Computed values

When the gas-phase silylation Mo((CH3)3CN)2Cl2 + Si2H6 → Mo((CH3)3CN)2(SiH3)Cl + SiH3Cl is calculated with ωB97X-D3(BJ), the Mo-Si distance (new bond in the first product) is 2.51 Å, the Mo-Si Mayer bond order (new bond in the first product) is 0.95, the Hirshfeld charge on the Mo in the first product is 0.59 e, the Si-Cl distance (new bond in the second product) is 2.05 Å, the Si-Cl Mayer bond order (new bond in the second product) is 1.13 and the Hirshfeld charge on the Si in the second product is 0.34 e.